DFT results

[rev-vdW-DF2] hydroxyl-terminated α-Al2O3(0001) (15.3 μ-OH/nm²), band of the rock of CH3 bonded to Si (mixed with the antisymmetric Si-C stretch of CH3 bonded to Si; the 3rd highest in wavenumber of 3 such; 2 modes per cell) at the reacting site before the step O-SiMe3* + Al2Me6 → O-Al2Me5* + SiMe4 (earlier: SiMe3(NMe2) binds at O-H and loses NMe2 as HNMe2), lateral cell size 1.4 nm² (remark: not checked against measurements): infrared intensity I_⊥ (per cell, field perpendicular to the surface plane) = 14 km/mol
[r²SCAN+rVV10] α-cristobalite SiO2(101) surface with 4.9 single silanol groups per nm², band of the antisymmetric C-H stretch of CH3 bonded to N (the higher in wavenumber of 2 such; 9 modes per cell) at the reacting site after the step Zn-O-H* + Hf(NMe2)4 → Zn-O-Hf(NMe2)3* + HNMe2 (earlier: ZnMe2 binds at O-H and loses Me as CH4, then H2O replaces the grafted group's Me with OH, releasing CH4), lateral cell size 1.6 nm² (remark: not checked against measurements; the product may have lower forms): infrared intensity I_⊥ (per cell, field perpendicular to the surface plane) = 65 km/mol
[GGA-PBEsol] bare Cu(111), band of the symmetric N-C stretch of CH3 bonded to N (one mode per cell) at the reacting site after the step SiMe3(NMe2) → SiMe3* + NMe2*, 0.9 nm² cell (remark: not checked against measurements; the product may have lower forms): infrared intensity I_⊥ (per cell, field perpendicular to the surface plane) = 7.9 km/mol
[r²SCAN+rVV10] adsorbate-free Rh(111), band of the symmetric Rh-O stretch of O bonded to three Rh (one mode per cell) at the reacting site after the step OMe* → O* + CH3* (earlier: OMe is adsorbed alone), lateral cell size 1.0 nm² (remark: not checked against measurements; the product may have lower forms): infrared intensity I_⊥ (per cell, field perpendicular to the surface plane) = 4.9 km/mol
[rev-vdW-DF2] clean Si(001)-2×1, band of the symmetric B-H stretch of BH2 bonded to C and Si (one mode per cell) at the reacting site after the step BH3(g) → BH2* + H* (at the two atoms of one dimer (bare Si and bare C)), 2.4 nm² cell (remark: not checked against measurements; the product may have lower forms): infrared intensity I_⊥ (per cell, field perpendicular to the surface plane) = 24 km/mol
[GGA-PBEsol] β-Si3N4(0001) with 6.0 NH2 and 6.0 NH per nm², band of the C-H stretch of CH2 bonded to C and N (mixed with the C-H stretch of CH3 bonded to N; the lower in wavenumber of 2 such; 4 modes per cell) at the reacting site after the step N-H* + Hf(NEtMe)4 → N-Hf(NEtMe)3* + HNEtMe, 1.5 nm² cell (remark: not checked against measurements; the product may have lower forms; rough, from few k-points): I_IR per cell (in-plane, x + y) = 710 km/mol
[GGA-PBEsol] bare Ru(0001), band of the rock of CH2 bonded to C and Ru (mixed with the bend of CH bonded to two C, Pt and Ru; twist of CH2 bonded to C and Ru; the higher in wavenumber of 2 such; one mode per cell) at the reacting site after the step Pt(MeCp)Me3 → C9H15Pt* + H* (Pt(MeCp)Me3 dissociates at a C-H bond of the ring's methyl), 1.0 nm² cell (remark: not checked against measurements; the product may have lower forms): infrared intensity I_⊥ (per cell, field perpendicular to the surface plane) = 0.0 km/mol
[r²SCAN+rVV10] Si0.5Ge0.5(100) bearing OH at the Si end and H at the Ge end of each dimer, zigzagging along the dimer row, band of the symmetric Hf-N stretch of N bonded to two C and Hf (mixed with the rock of CH3 bonded to N; symmetric N-C stretch of CH3 bonded to N; one mode per cell) at the reacting site after the step O-H* + Hf(NMe2)4 → O-Hf(NMe2)3* + HNMe2, lateral cell size 1.2 nm² (remark: not checked against measurements; one random arrangement of the alloy; the product may have lower forms): infrared intensity I_⊥ (per cell, field perpendicular to the surface plane) = 2.8 km/mol
[r²SCAN+rVV10] clean, 2×1-reconstructed (001) face of germanium, band of the antisymmetric C-H stretch of CH3 bonded to Si (2 modes per cell) at the reacting site after the step SiH3CH3(g) → SiH2CH3* + H* (at the two atoms of one dimer (bare Ge and bare Ge)), lateral cell size 2.6 nm² (remark: not checked against measurements; the product may have lower forms): infrared intensity I_⊥ (per cell, field perpendicular to the surface plane) = 3.3 km/mol
[rev-vdW-DF2] hydroxylated monoclinic HfO2(-111), with 2.3 terminal OH and 2.3 bridging OH per nm², band of the skeletal bend at S bonded to C and three O (mixed with the bend of OH bonded to two Hf; the higher in wavenumber of 2 such; 4 modes per cell) at the reacting site after the step OH* + MeSO3H → O3SMe* + H2O, 1.3 nm² cell (remark: not checked against measurements; the product may have lower forms): infrared intensity I_⊥ (per cell, field perpendicular to the surface plane) = 48 km/mol
[rev-vdW-DF2] bare Ta(110), band of the bend of CH bonded to two C and Ta (the lower in wavenumber of 2 such; one mode per cell) at the reacting site after the step RuCp2 → Ru(C5H5)* + C5H5*, 1.2 nm² cell (remark: not checked against measurements; the product may have lower forms): infrared intensity I_⊥ (per cell, field perpendicular to the surface plane) = 1.0 km/mol
[r²SCAN+rVV10] adsorbate-free Mo(110), band of the umbrella of CH3 bonded to N (2 modes per cell) at the reacting site before the step NMe2* → MeN=CH2* + H* (earlier: NMe2 is adsorbed alone), lateral cell size 1.1 nm² (remark: not checked against measurements): infrared intensity I_⊥ (per cell, field perpendicular to the surface plane) = 1.1 km/mol